Simulation summary

B3LYP-D4/C-PCM run on second intermediate in the aqueous cleavage of the Si-N bond of Si(NHSiH₃)(NH₂)₂-NH₂ (a cluster model of silicon nitride) by water, 3 further explicit waters, in pure water, associative path; at this point: adduct finished: angle between the new bond and the bond to the leaving group = 176 degrees